Computed values

| Crystal | Symmetry | Method | Result |
|---|---|---|---|
| MnFeCoNiB₄ | #25 | r2SCAN meta-GGA | site magnetic moment (max.) 2.15 μ_B; magnetisation μ0M 0.17 T; absolute spin polarisation at the Fermi level 44 %; ferromagnetic stabilization energy relative to the lowest competing magnetic order -27 meV per magnetic atom |
| Mg₂CoH₆ | #186 | r2SCAN meta-GGA | variation of reflectance R with polarisation at 555 nm 10 points |
| KZnGa3P4 | R3m | r2SCAN meta-GGA | shear modulus 41 GPa; modulus of elasticity in tension 100 GPa |
| RbBa₄Zr₄N₈F | #129 | r2SCAN meta-GGA | mass per unit volume 5.51 g/cm3; energy above the convex hull of competing phases 10 meV/atom; cohesive energy of the solid 5.61 eV atom⁻¹ |